Compound; Space group; Method; Bandgap calculated with spin–orbit coupling (SOC) [eV]
orthorhombic IrNi3; Cmmm, #65; DFT-r2SCAN; 0.00
HfZr2Ni3PdAs4; Pm; DFT-r2SCAN; 0.00
hexagonal Au2PSbSr2; P-6m2, #187; DFT-HSE06; 0.00
orthorhombic Pt3Sc2Zr; Cmmm, #65; DFT-r2SCAN; 0.00
monoclinic Cl4F6Ir; P21/c, #14; r2SCAN+rVV10; 0.00
cubic Ir6RhTi; Fm-3m, #225; DFT-r2SCAN; 0.00
rhombohedral Ca2Ni3Sn; R-3m, #166; DFT-r2SCAN; 0.00
orthorhombic N4P2Sn; Cmm2, #35; DFT-HSE06; 3.80
orthorhombic AgSe2Yb; P212121, #19; r2SCAN+rVV10; 0.00
Ca2LaSb2; P-3m1; r2SCAN+rVV10; 0.00
tetragonal La4SbSe3; I4/mmm, #139; r2SCAN+rVV10; 0.00
orthorhombic AsAu14Sb; Amm2, #38; DFT-r2SCAN; 0.00